First-principles data

With GGA-PBEsol, we obtain for the (010) surface of BiSSbTe2 [Cm] (slab thickness = 4.2 Å) an average nearest-neighbor distance of 2.645 Å, a separation of the film's two opposite outermost atomic planes of 4.329 Å and a minimum interatomic distance of 2.403 Å.
With r²SCAN, we obtain for a substitutional Ga impurity at the Au site in AuInSb2 [P3m1] (1 of 9 replaced) a density of states within about 0.4 eV of the Fermi energy of 0.548 states/eV per atom.
With PBE0@PBE, we obtain for the (110) surface of zincblende Si0.5Ge0.5 (d_slab = 21.8 Å, hydrogen termination) an E_vac − E_CBM of 3.1 eV.
With MACE-MPA-0 (machine-learned potential), we obtain for Br3CaCs [P63/mmc] a mean atomic volume of 40 Å³ per atom.
Calculations on a substitutional Hg impurity at the Ga site in GaInO4Zn [R3m] (1 of 4 replaced) with r2SCAN+rVV10 (remark: doubtful) yield a net spin magnetisation per cell of 0.997 μ_B.
With HSE, we obtain for an isolated sheet of ordered Sn0.5Ge0.5Te0.5Se0.5 (remark: doubtful) an ionisation energy of 4.9 eV.
Calculations on the (0001) surface of GaInO3 [R-3] (slab thickness = 18.8 Å) with GGA-PBEsol yield an average nearest-neighbor distance of 1.988 Å, a separation of the film's two opposite outermost atomic planes of 16.73 Å and a minimum interatomic distance of 1.919 Å.
With optB86b-vdW, we obtain for NiSiV [F-43m] a magnetization M of 0.3 μ_B/atom.
With rSCAN, we obtain for a substitutional Zr impurity at the Y site (site 2 of 2) in ordered YTa0.5Nb0.5O4 [C2] (1 of 4 replaced) a net spin magnetisation per cell of 1 μ_B and a max. atomic spin moment m_s of 0.716 μ_B.
Calculations on neutral interstitial Zr in PtSe3TeZr [P3m1] (24-atom supercell) with optB88-vdW yield a density of states within about 0.4 eV of the Fermi energy of 0.472 states/eV per atom.
Calculations on the (11-20) surface of ordered AlP0.5Sb0.5 [P3m1] (slab thickness = 6.1 Å) with PBE+D3(BJ) (remark: doubtful: it includes the strain energy of another functional's geometry) yield a surface energy of 0.8 J/m^2.
With rigid-ion Morse (force field), we obtain for ordered Ba0.5Sr0.5Zr0.5Ti0.5O3 [F-43m] (remark: doubtful: the cell and its end members may not have kept one structure) a mixing energy relative to BaSrTi2O6 and BaSrZr2O6 in the Fm-3m structure of -7.575 meV per atom.
With GGA-PBE, we obtain for ordered Ba0.5Ca0.5MgZn [Amm2] a mean atomic volume of 27 Å³ per atom.
With optB86b-vdW, we obtain for Sn2Si3C2Ge3 [R3m] a density of states within about 0.2 eV of the Fermi energy of 0.195 states/eV per atom.
With GGA-PBE, we obtain for Sb substituting for Si (5-fold site) in CaIn2Si2 [P2] (1 in 12) a density of states within about 0.4 eV of the Fermi energy of 0.199 states/eV per atom.
Calculations on the (010) surface of monoclinic HNaO (slab thickness = 10.1 Å) with GGA-PBEsol yield an ionisation energy of 4.1 eV.